Calculated properties

Q: What does DFT-PBE give for tetragonal RhIr (space group #123) (-2.25% (001) biaxial strain, out-of-plane dimension fixed)?
A: The DOS near EF (about ±0.2 eV) is 1.087 states/eV per atom, the Fermi-surface average of vF is 6.231 10⁵ m/s, the total energy per atom referenced to zero strain is 35.23 meV per atom and the mean in-plane stress σ∥ (positive = tensile) is -18.44 GPa.

Q: What does DFT-PBEsol give for HfNiGeSi (space group Pm) (-1.2% biaxial strain in the (001) plane)?
A: The DOS near EF (about ±0.2 eV) is 0.526 states/eV per atom and the mean in-plane stress σ∥ (positive = tensile) is -2.305 GPa.

Task: estimate the DFT-r2SCAN result for trigonal CrNbHfN3 (space group #156) (+2% [0001] uniaxial strain).
Answer: DOS near EF (about ±0.2 eV) 0.280 states/eV per atom, DOS spin polarization near EF -9.40 % and largest local spin magnetic moment μ_spin 2.573 μB

Q: What does DFT-r2SCAN give for orthorhombic Ta2KAgS6 (space group #65)?
A: The DOS near EF (about ±0.2 eV) is 0.194 states/eV per atom.

Task: estimate the DFT-r2SCAN result for rhombohedral Sb (P = 2 GPa) (remark: doubtful).
Answer: DOS near EF (about ±0.2 eV) 0.081 states/eV per atom

Task: estimate the DFT-PBE result for hcp Os (under uniaxial strain of +2% in the [11-20] direction, other dimensions fixed).
Answer: DOS near EF (about ±0.2 eV) 0.588 states/eV per atom and Fermi-surface average of vF 7.795 10⁵ m/s

Task: estimate the DFT-r2SCAN result for hexagonal Ni2OS (space group #187) (P = 10 GPa).
Answer: DOS near EF (about ±0.2 eV) 0.489 states/eV per atom

Task: estimate the DFT-PBE result for AgPt2YO4 (space group I4/mmm).
Answer: DOS near EF (about ±0.2 eV) 0.796 states/eV per atom

Q: What does DFT-PBE give for trigonal CuPt2Co5 (space group #156) (+1% (0001) biaxial strain)?
A: The DOS near EF (about ±0.2 eV) is 0.897 states/eV per atom, the DOS spin polarization near EF is -62.81 % and the largest local spin magnetic moment μ_spin is 1.876 μB.

Q: What does DFT-r2SCAN give for Sn2Mg3As2O2 (space group I4/mmm)?
A: The DOS near EF (about ±0.2 eV) is 0.031 states/eV per atom.

Q: What does DFT-PBE give for La2MnSnO6 (space group Fm-3m) (at 10 GPa)?
A: The DOS near EF (about ±0.2 eV) is 0.397 states/eV per atom, the DOS spin polarization near EF is 14.51 % and the largest local spin magnetic moment μ_spin is 4.023 μB.

Q: What does DFT-PBE give for cubic Ag3Pt (space group #221) (remark: doubtful)?
A: The DOS near EF (about ±0.2 eV) is 0.293 states/eV per atom.

Task: estimate the DFT-PBEsol result for orthorhombic Sn8ZnPt (space group #21).
Answer: DOS near EF (about ±0.2 eV) 0.480 states/eV per atom

Q: What does DFT (LDA) give for TaCo2 (space group Fd-3m) (+1% biaxial strain in the (111) plane, other dimensions held)?
A: The DOS near EF (about ±0.2 eV) is 1.475 states/eV per atom, the DOS spin polarization near EF is -12.58 % and the largest local spin magnetic moment μ_spin is 0.280 μB.

Task: estimate the DFT-PBE result for tetragonal Ti3Zr2N5 (space group #139).
Answer: DOS near EF (about ±0.2 eV) 0.433 states/eV per atom

Q: What does DFT-r2SCAN give for monoclinic Al4Ni3Pt (space group #6)?
A: The DOS near EF (about ±0.2 eV) is 0.328 states/eV per atom.